Simulation summary

## tetragonal zinc orthotitanate
r²SCAN results
one-dimensional r.m.s. amplitude of vibration of zinc atoms at 0 K: 0.043 Å
one-dimensional r.m.s. amplitude of vibration of titanium atoms at 0 K: 0.042 Å
one-dimensional r.m.s. amplitude of vibration of oxygen atoms at 0 K: 0.054 Å